| compound | method | formation energy referenced to the atom in crystalline Si [eV] | hop reaction energy (EFS − EIS) [eV] |
|---|---|---|---|
| hop of one silicon atom along the Si³⁺–O–Si⁴⁺ bridge in SiO2/Si(110) interface model C at a strain of +3.2% (crossing no. 13, Si–O–Si angle of 136°) | HSE | 2.49 | 0.07 |